Computed values

HSE06-D3(BJ)//r2SCAN+rVV10 gives a neutral N atom on Si's site in hydrogen-covered Si(001) with a (2×1) reconstruction (slab area 2.36 nm² per cell) (remark: r2SCAN+rVV10 missed its lab check) a segregation energy from the ninth atomic layer to the top atomic layer, with that site's H gone to the gas as ½ H2 (negative if favourable) of -1.39 eV.
RPBE//r2SCAN+rVV10 gives a neutral Bi atom on Si's site in hydrogen-covered Si(001) with a (2×1) reconstruction (slab area 2.36 nm² per cell) (remark: r2SCAN+rVV10 missed its lab check) a segregation energy from the ninth atomic layer to the top atomic layer, with that site's H gone to the gas as ½ H2 (negative if favourable) of -1.90 eV.